Q: What does PBEsol+DMFT give for CrMo2O6V (R3) (at 8 GPa)?
A: The theoretical band-gap energy is 0.00 eV.

Q: What does r2SCAN+rVV10 give for sodium oxide (Na2O) (P4_2/mnm)?
A: The theoretical band-gap energy is 1.52 eV.

Task: estimate the r2SCAN+D3(BJ)-ATM result for K3LuO8Ta2 (P-3m1) (on the lattice of K3LuV2O8).
Answer: theoretical band-gap energy 5.13 eV

Q: What does r2SCAN give for Hg5SSe4 (I-4) (on the lattice of Cd5SSe4)?
A: The theoretical band-gap energy is 0.00 eV.

Task: estimate the HSE12 result for HgSTe4Zn4 (R3m).
Answer: theoretical band-gap energy 0.93 eV

Q: What does r2SCAN give for CaCu2SiAs (I4mm)?
A: The theoretical band-gap energy is 0.00 eV.

Q: What does HSEsol give for O4SnV (I4_1md)?
A: The theoretical band-gap energy is 2.44 eV.

Task: estimate the HSE06 result for C2SiZr (P3m1) (at 2.5 GPa).
Answer: theoretical band-gap energy 1.44 eV

Task: estimate the HSE06 result for CdF6Tl2Zn (P4/mmm) (at 4 GPa).
Answer: theoretical band-gap energy 5.07 eV

Task: estimate the optB88-vdW result for Ag2LiAsSe4 (I-4).
Answer: theoretical band-gap energy 0.42 eV

Q: What does TASK give for calcium bismuthide (Ca3Bi2) (P-3m1)?
A: The theoretical band-gap energy is 1.34 eV.

Q: What does HSE06 give for Hf2O5Sc2Se2 (I4/mmm)?
A: The theoretical band-gap energy is 2.31 eV.